Computed values

| Formula | Symmetry | System | Method | Remark | Defect formation energy [eV] |
|---|---|---|---|---|---|
| Hf2NbAl intermetallic | P4/mmm | neutral niobium-on-aluminum antisite defect, 32-atom simulation cell, with respect to the elemental phases | HSE06 hybrid DFT | doubtful: it includes the strain energy of another functional's geometry | 1.7 |
| Mg4SnSiO8 | C2/m | neutral oxygen self-interstitial, 28-atom simulation cell, with respect to the elemental phases | r2SCAN meta-GGA | - | 1.5 |
| Hf4PtSe6Te4 | P3m1 | neutral Se vacancy (site 2 of 6), 45-atom cell, from the pure elements | rev-vdW-DF2 | doubtful: it includes the strain energy of another functional's geometry | 3.8 |
| cubic CdO2 | Pa-3 | neutral lithium interstitial defect, Cd-rich case, periodic cell with 24 atoms | r2SCAN meta-GGA | - | -1.0 |
| Ti2RhPtCu2Al2 | P-4m2 | neutral Cu vacancy (site 2 of 2), 32-atom cell, from the pure elements | DFT (PBEsol) | - | 0.6 |
| Ta3Sn intermetallic | P4/mmm | neutral tantalum-on-tin antisite defect, Ta-rich case, periodic cell with 32 atoms | PET-OMAD-S (machine-learned potential) | - | 0.3 |
| TaW4Ir5 | P4/mmm | neutral Ta vacancy, 40-atom cell, from the pure elements | DFT (PBEsol) | doubtful | 3.2 |
| Pb4Sn3Se2Te5 | Cm | neutral tin vacancy (site 3 of 3), 42-atom simulation cell, with respect to the elemental phases | DFT-LDA | doubtful | 1.1 |
| Cd7ZnS2Se6 | Pm | neutral selenium vacancy (site 5 of 6), 32-atom simulation cell, with respect to the elemental phases | HSE06 hybrid DFT | - | 3.2 |
| TiTaCo2Al4 intermetallic | Pmm2 | neutral tantalum vacancy, 32-atom simulation cell, with respect to the elemental phases | optB86b-vdW | doubtful: it includes the strain energy of another functional's geometry | 1.2 |
| Rb4HCl2Br | P2/m | neutral chlorine vacancy (site 2 of 2), 32-atom simulation cell, with respect to the elemental phases | PET-OMat-S (machine-learned potential) | - | 4.3 |
| magnesium tin mercury telluride (MgSn2HgTe4) | P2/m | neutral lithium interstitial defect, 32-atom simulation cell, with respect to the elemental phases | AM05 | doubtful: it includes the strain energy of another functional's geometry | -0.9 |
| TaNb8 intermetallic | I4/mmm | neutral niobium vacancy (next to 8 Nb), Ta-rich case, periodic cell with 27 atoms | DFT (PBEsol) | - | 3.0 |
| Ca3BPO3 | P63/mmc | neutral phosphorus-on-boron antisite defect, 48-atom simulation cell, with respect to the elemental phases | HSE06 hybrid DFT | doubtful: it includes the strain energy of another functional's geometry | 1.9 |
| magnesium gold gallium selenide (Mg2AuGaSe4) | I-42m | neutral gallium vacancy, 32-atom simulation cell, with respect to the elemental phases | PBEsol+D3 | doubtful | 3.1 |
| silver telluride (Ag3Te) | C2/m | neutral silver vacancy (site 2 of 3), Te-rich case, periodic cell with 32 atoms | HSE06 hybrid DFT | doubtful: it includes the strain energy of another functional's geometry | -0.5 |
| Ag3VS3Se | R3m | neutral vanadium self-interstitial, 32-atom simulation cell, with respect to the elemental phases | HSE06 hybrid DFT | doubtful: it includes the strain energy of another functional's geometry | -0.6 |
| Sc6AsP2Sb3 | C2/m | neutral oxygen interstitial defect, 36-atom simulation cell, with respect to the elemental phases | r²SCAN+D3(BJ) | doubtful: it includes the strain energy of another functional's geometry | -1.9 |
| TaNbPt14 intermetallic | P4/mmm | neutral tantalum-on-platinum antisite defect (site 4 of 5), 32-atom simulation cell, with respect to the elemental phases | SevenNet-l3i5 (machine-learned potential) | - | -0.6 |
| W2SeTe3 | - | neutral tellurium-on-selenium antisite defect in a sheet, 36-atom simulation cell, with respect to the elemental phases | r2SCAN meta-GGA | - | 0.7 |
| niobium molybdenum nitride (NbMoN) | P3m1 | neutral niobium vacancy, 27-atom simulation cell, with respect to the elemental phases | DFT (PBEsol) | - | 1.6 |
| Nb3Mo2 intermetallic | I4/mmm | neutral niobium vacancy (14-fold site), Mo-rich case, periodic cell with 25 atoms | r2SCAN meta-GGA | - | 3.9 |
| Ge4Si5C3 | P3m1 | neutral carbon vacancy (site 2 of 3), 36-atom simulation cell, with respect to the elemental phases | DFT-LDA | doubtful: it includes the strain energy of another functional's geometry | 0.9 |
| CaMg5La2 intermetallic | C2/m | neutral magnesium vacancy (next to 4 Ca and 8 Mg), 32-atom simulation cell, with respect to the elemental phases | DFT (PBEsol) | - | 1.4 |
| barium magnesium bismuth hydride (BaMgBiH) | P3m1 | neutral bismuth vacancy, 32-atom simulation cell, with respect to the elemental phases | PET-OMat-S (machine-learned potential) | - | 2.4 |
| NaSr4B3N6 | Im-3m | neutral B interstitial, 28-atom cell, from the pure elements | DFT (PBEsol) | - | 3.2 |
| Ba2CuGeSi2 | Fmmm | neutral copper vacancy, 24-atom simulation cell, with respect to the elemental phases | r²SCAN+SOC | doubtful: it includes the strain energy of another functional's geometry | 1.1 |
| Ba4NiO6 | R-3c | neutral Ni vacancy, 44-atom cell, from the pure elements | r2SCAN meta-GGA | - | 5.6 |
| Ta3Ir5 intermetallic | Cmmm | neutral tantalum vacancy (next to 8 Ir and 4 Ta), Ir-rich case, periodic cell with 32 atoms | HSE06 hybrid DFT | doubtful: it includes the strain energy of another functional's geometry | 1.0 |
| barium magnesium oxide (BaMgO2) | P3121 | neutral barium vacancy, 36-atom simulation cell, with respect to the elemental phases | SevenNet-l3i5 (machine-learned potential) | - | 6.2 |
| Zr4IrGa intermetallic | P4/mcc | neutral zirconium-on-gallium antisite defect, 24-atom simulation cell, with respect to the elemental phases | OFR2 | doubtful: it includes the strain energy of another functional's geometry | 1.9 |
| Ti3TaAl8 intermetallic | Amm2 | neutral titanium vacancy (site 2 of 3), 36-atom simulation cell, with respect to the elemental phases | SCAN | doubtful: it includes the strain energy of another functional's geometry | 2.3 |